CsNaSe (P4/nmm), neutral H interstitial, 24-atom cell / vdW-DF-cx / net spin magnetization integrated over the cell: 1 Bohr magnetons / maximum local spin moment: 0.189 Bohr magnetons
chalcopyrite silver aluminum sulfide, Al-site Pb, 1 in 8 / DFT-PBEsol / energy of substitution: 2.96 eV
PtSn3S6Te2 (Cm), neutral S vacancy (site 1 of 4), 24-atom cell / B1WC (remark: doubtful) / calculated maximum bandgap in the neighbourhood of the Fermi energy: 0.621 eV / calculated gap between the highest occupied and lowest unoccupied levels: 0.621 eV
Hf3Ti2C2N3 (R-3m), neutral Ti-on-Hf antisite (next to 6 C), 40-atom cell / DFT-r2SCAN / mean density of states in a window of roughly ±0.4 eV centred on EF: 0.292 states/eV per atom
Bi2SnZn (I-42d), Sn-site Sc, 1 in 8 / DFT-PBEsol / energy of substitution: 0.01 eV
Ga6Te5Se (Cm), sheet, 2 layers / HSE06+D3 / energy of cleavage: 0.19 J m⁻²
Al3InAs2Sb2 (Cmm2), neutral In vacancy, 32-atom cell, from the pure elements / DFT (LDA) (remark: doubtful: it includes the strain energy of another functional's geometry) / formation enthalpy: 2.81 eV
In3Zn2 (P4/mbm), (100) surface, 14.4 Å film / DFT-r2SCAN / mean NN distance: 2.726 Å / distance between the top and bottom atomic planes of the slab: 13.19 Å / shortest nearest-neighbor distance: 2.520 Å
Zn5S2SeTe2 (Cm), (010) surface, 6.0 Å film / DFT (LDA) / EA: 3.66 eV
Bi3Ga2In (P2/m) / DFT-HSE06 (remark: doubtful: it includes the strain energy of another functional's geometry) / enthalpy of mixing ΔH_mix from the P4/mmm end members InBi and GaBi: 11.28 meV/atom
CsScCdCl6 (P312), (11-20) surface, 10.0 Å film / DFT-PBEsol / EA: 4.08 eV
SiS (silicon monosulfide), two-dimensional structure / DFT-PBEsol / EA: 4.79 eV
Nb2Ta2CN3 (P-3m1) / SevenNet-0 (machine-learned potential) / elastic constant C44: 80.63 GPa / Poisson's ratio (Voigt–Reuss–Hill average): 0.358
Sn2Au3Mg8 (Cmmm), (010) surface, 20.5 Å film / optB88-vdW / vacuum work function: 4.44 eV
Al3PtLa2 (R-3m), neutral La vacancy, 24-atom cell, from the pure elements / PET-MAD-S 1.6 (machine-learned potential) / formation enthalpy: 2.22 eV
Co3Mn3Si2 (R3m), (11-20) surface, 7.9 Å film / HSE03 / magnetic moment: 1.88 Bohr magnetons per atom
BeTe (beryllium telluride) (F-43m), Te-site Br, 1 in 27 / mBEEF (remark: doubtful: it includes the strain energy of another functional's geometry) / energy of substitution: 1.89 eV
Zn8Zr3Sc (P3m1), neutral Zr vacancy (next to 1 Sc, 12 Zn and 3 Zr), 36-atom cell, from the pure elements / DFT-HSE06 (remark: doubtful: it includes the strain energy of another functional's geometry) / formation enthalpy: 1.61 eV
PdTiTe4 (P-3m1), Ti-site Zr, 1 in 4 / r²SCAN+SOC (remark: doubtful: it includes the strain energy of another functional's geometry) / energy of substitution: -0.69 eV
cubic FeBaO3 (Pm-3m), Ba-site Lu, 1 in 8 / DFT-HSE06 / mean density of states in a window of roughly ±0.4 eV centred on EF: 0.094 states/eV per atom / net spin magnetization integrated over the cell: 33 Bohr magnetons / maximum local spin moment: 3.703 Bohr magnetons
Ni2ZnSe4 (I41/amd), Zn-site Al, 1 in 4 / DFT (LDA) / mean density of states in a window of roughly ±0.4 eV centred on EF: 0.627 states/eV per atom
elpasolite-type FeLiK2F6, F-site Br, 1 in 24 / DFT-PBEsol / calculated maximum bandgap in the neighbourhood of the Fermi energy: 0.992 eV / calculated gap between the highest occupied and lowest unoccupied levels: 0.992 eV
CsPbBr3 (cesium lead bromide) (Cmcm), (100) surface, 6.7 Å film / HISS+SOC / calculated minimum direct band gap: 1.679 eV
In2Sc3Se6 (C2/m), (010) surface, 5.8 Å film / r²SCAN+SOC / vacuum work function: 5.12 eV
ZnCdSSe (Pm) / DFT-r2SCAN / a-axis length: 7.028 Å / unit-cell parameter b: 4.059 Å / lattice constant c: 13.45 Å / β (conventional cell): 90.00 degrees
CaCu2Al, (11-20) film, about 10 Å thick, with Si for the outermost Al / DFT-PBEsol / mean density of states in a window of roughly ±0.2 eV centred on EF: 0.486 states/eV per atom
L12 TiPt3 (Pm-3m), Y substituting for Ti, 1 in 8 / DFT-PBEsol / mean density of states in a window of roughly ±0.4 eV centred on EF: 0.534 states/eV per atom
Cu6La2P3 (P-62m), (10-10) surface, 12.4 Å film / DFT-r2SCAN / calculated bandgap energy: 0.00 eV
BaTeO4 (barium tellurate) (P21/c), (001) surface, 6.8 Å film / DFT-HSE06 / mean NN distance: 2.011 Å / distance between the top and bottom atomic planes of the slab: 4.751 Å / shortest nearest-neighbor distance: 1.827 Å
GeSi3C3Sn (P3m1), neutral Si-on-Ge antisite (site 1 of 2), 48-atom cell, from the pure elements / r²SCAN+SOC / formation enthalpy: -0.31 eV
SrLaAgSTe2 (Cmcm), (010) surface, 7.2 Å film / DFT-r2SCAN / surface energy γ: 0.48 J m⁻²
Zn2Hg3SeTe4 (Imm2) / DFT-r2SCAN / a-axis length: 4.440 Å / unit-cell parameter b: 4.459 Å / lattice constant c: 31.62 Å